First-principles data

r²SCAN predicts that an O atom (neighbours In at 2.09 Å (which has 5 O), In at 2.17 Å (5 O), In at 2.19 Å (5 O); 2.44 Å from the defect) at an O vacancy (charge +2; the missing O was bonded to 4 In; nearest metals In at 2.3 Å, In at 2.4 Å, In at 2.5 Å, In at 2.6 Å and In at 3.6 Å) in amorphous oxide with a metal composition of In:Ga:Zn = 3:1:1 (remark: such values missed their lab check; a learned potential made the glass) has an electric quadrupole coupling constant C_Q of the O-17 nucleus of 6.85 MHz and an asymmetry η$_{Q}$ of the quadrupole coupling tensor of 0.11.
LAK on r2SCAN geometries predicts that an O atom (bonded to 1 In and 3 Zn; 2.30 Å from the defect) at an O vacancy (charge 0; the missing O was bonded to 1 In, 1 Ga and 2 Zn; nearest metals In at 1.9 Å, Zn at 2.0 Å, Zn at 2.2 Å, Ga at 2.3 Å and Zn at 3.6 Å) in reduced-density amorphous InGaZnO$_{4}$ (ρ = 5.53 g cm⁻³) (remark: such values missed their lab check; a learned potential made the glass) has an electric quadrupole coupling constant C_Q of the O-17 nucleus of -0.96 MHz.